Simulation summary

formula	symmetry	case	method	formation energy from the elements [eV/atom]	experiment
Pr2CrN3	Immm, no. 71	-	r2SCAN+rVV10	-1.29	-
MnP-type FeAs	Pnma	-	r²SCAN	-0.10	formation enthalpy -43.51 kJ/mol (westerveldite, 298.15 K)
Ca3LaPd4	P4/mmm	-	r²SCAN	-0.70	-
LaPr3Co8As8	P4/mmm, no. 123	-	r²SCAN	-0.74	-
AgCd2AlS4	I-42m, no. 121	-	r2SCANh	-0.90	-
CuZn3Ni36O40	P-1, no. 2	-	HSE06	-1.45	-
Mn3V2Si3O12	Ia-3d	-	r2SCAN+U	-2.66	-
Ga35BN36	P3m1, no. 156	-	r2SCANh	-0.67	-
DyScTe	P4/nmm, no. 129	-	r²SCAN	-1.01	-
Ti3Si4	Cmcm, no. 63	-	PBEsol	-0.67	-
Tb3ThN4	Cmmm	-	r²SCAN	-1.90	-
TlAs	C2/m	-	r2SCAN+rVV10	0.00	-
Sr3Al3N5	P-1, no. 2	-	r²SCAN	-1.29	-
SrNdCuS3	Pnma, no. 62	-	r2SCAN+rVV10	-1.93	-
AgIn2AsS2	Cc, no. 9	-	r2SCAN+rVV10	-0.46	-
La2Ir3Al5	Ibam, no. 72	-	r²SCAN	-0.88	-
Pd32C	Pm-3m, no. 221	spin-restricted	r2SCAN+rVV10	0.02	-
ZrNi2Rh	P4/mmm	-	r²SCAN	-0.55	-
delta-TaN	-	spin-restricted	r2SCAN+rVV10	-1.04	TaN (phase not stated): formation enthalpy -252.3 kJ/mol (298 K)
ordered Sr0.75Ca0.25O	Pm-3m, no. 221	-	r²SCAN	-3.00	-
Sr11Ag4In9	Cmmm, no. 65	-	r²SCAN	-0.46	-
Hf3MnCo8	R3m, no. 160	-	r²SCAN	-0.27	-
Nb2PdTe6	C2/m, no. 12	-	r2SCAN+rVV10	-0.47	-
Hf6CN5	C2/m, no. 12	-	r²SCAN	-1.79	-
Hf2Al3C4	P6_3/mmc, no. 194	-	r²SCAN	-0.62	-
CsCl-type YAl	-	-	r²SCAN	-0.44	-
BiOSe	I4/mmm, no. 139	-	r2SCAN+rVV10	-0.88	-
AlVO3	R3c	-	r2SCAN+rVV10	-3.00	-
Zr4N5	C2/m, no. 12	-	r²SCAN	-1.85	-
Ag16ZnGa6B8PoS32	I-4, no. 82	-	r²SCAN	-0.42	-
TiO(SO4)	Pnma, no. 62	-	r2SCAN+rVV10	-2.25	TiO(SO4) (phase not stated): formation enthalpy -1637 kJ/mol, or -2.4238 eV/atom (298 K)
La2Rh3Cu	R-3m, no. 166	-	r²SCAN	-0.64	-